{"compound": "Sn2Pd7InAu2", "space_group": "Cm", "system": "at 10 GPa", "method": "DFT (PBEsol)", "calculated band gap [eV]": 0.0}
{"compound": "PuBr3", "space_group": "P63/m", "method": "DFT (PBEsol)", "remark": "doubtful", "calculated band gap [eV]": 0.0}
{"compound": "ReTaGe", "space_group": "P-62m", "system": "on the lattice of TaCrGe", "method": "MS-B86bl", "calculated band gap [eV]": 0.0}
{"compound": "In2Mg2O3Te2", "space_group": "P-3m1", "method": "HSE06+D3(BJ)", "calculated band gap [eV]": 0.0}
{"compound": "As2SO2", "space_group": "C2", "system": "+4.5% biaxial strain in the (001) plane, other dimensions held", "method": "rev-vdW-DF2", "calculated band gap [eV]": 2.4}
{"compound": "Cd4PbSSe4", "space_group": "R3m", "method": "DFT (PBEsol)", "calculated band gap [eV]": 0.0}
{"compound": "GeCl2Br2", "space_group": "C2/c", "system": "at 6 GPa", "method": "r2SCAN+D3(BJ)", "calculated band gap [eV]": 3.4}
{"compound": "Sc4HgP4Te", "space_group": "R3m", "system": "on the lattice of HgIn4P4Te", "method": "hybrid DFT (HSE06)", "calculated band gap [eV]": 0.7}
{"compound": "Ti5Se6Te4", "space_group": "P-3m1", "method": "HISS", "calculated band gap [eV]": 0.0}
{"compound": "PdPtSi2", "space_group": "P2_1/m", "system": "+1.2% biaxial strain in the (010) plane", "method": "DFT (PBEsol)", "calculated band gap [eV]": 0.0}
{"compound": "Ag2ZnSiS4", "space_group": "Pc", "system": "-1.5% uniaxial strain along [010]", "expt.": "unstrained Ag2ZnSiS4 (Pc): optical gap 3.28 eV", "method": "hybrid DFT (HSE06)", "calculated band gap [eV]": 3.0}
{"compound": "ZrCuP2", "space_group": "P4/nmm", "system": "at 3 GPa", "method": "r2SCAN+D3(BJ)-ATM", "calculated band gap [eV]": 0.0}